Crystal, Case, Method, Remark, Energy barrier for the back reaction from the adsorbed product complex [eV]
hydrogen-passivated Si0.5Ge0.5(100)-2×1 surface with a single H bonded to every dimer atom, "etch step (*Ge)2(*GeH)SiF + HF(g) + H2O(g) → (*Ge)(*GeH)SiF2 + *GeH + H2O(g) (HF breaking the Si-Ge back bond, with H2O as the proton's relay), at the Si that starts bonded to F at 1.61, Ge at 2.38, Ge at 2.39 and Ge at 2.45 Å, whose 2.39 Å bond breaks, 1.22 nm² cell", r2SCAN+rVV10, this method missed its lab check on barriers; a higher saddle may lie on the way; one random arrangement of the alloy; the saddle covers only a later part of the step; the saddle covers only part of the step, 1.24